{"compound": "triclinic GdKMo2O8", "method": "r2SCAN and HSE06", "ε∞": 3.43, "phonon contribution to the static permittivity": 6.57, "RI": 1.85, "Δn": 0.089, "sub-gap reflectivity R": 0.089, "optical polarizability [Å³ per formula unit]": 18.5}
{"compound": "K3S4V", "space_group": "Pnma", "method": "r2SCAN+rVV10", "vibrational free energy F_vib at T = 50 K [meV/atom]": 34, "vibrational free energy F_vib at T = 100 K [meV/atom]": 29, "vibrational free energy F_vib at T = 200 K [meV/atom]": 8, "vibrational free energy F_vib at T = 298 K [meV/atom]": -23, "vibrational free energy F_vib at T = 600 K [meV/atom]": -160, "vibrational free energy F_vib at T = 1000 K [meV/atom]": -402}
{"compound": "HfNbO12P3", "space_group": "R3c", "method": "r2SCAN", "remark": "without LO-TO splitting", "highest phonon wavenumber at q = 0 (without LO–TO splitting) [cm^-1]": 1295}
{"compound": "BaLa4O13Si3", "space_group": "P6_3", "method": "r2SCAN", "strongest IR peak position [cm^-1]": 903, "IR intensity of the most intense mode [km/mol]": 4532, "summed IR intensity ΣI_IR [km/mol]": 16722, "ωLO,max [cm^-1]": 982}